- amorphous InGaZnO4 of low density (4.75 g/cm³), O atom (bonded to 1 In, 1 Ga and 1 Zn; to 2 In, 1 Ga and 1 Zn without the defect; 3.45 Å from the defect) at an O vacancy (charge +2; the missing O was bonded to 3 In and 1 Ga; nearest metals In at 2.4 Å, In at 2.6 Å, Ga at 2.7 Å, In at 3.0 Å and Zn at 3.6 Å): r²SCAN (remark: not checked against measurements; a learned potential made the glass; the structure isn't a minimum in HSE06; includes a lasting rearrangement of the glass; without the cell's charged background, about 0.2 eV higher per unit of positive charge; with the core hole its sign may differ) initial-state O 1s binding-energy shift (relative to its element's mean in the defect-free film) -0.40 eV, initial-state O 1s binding-energy shift (relative to the same atom without the defect) -0.29 eV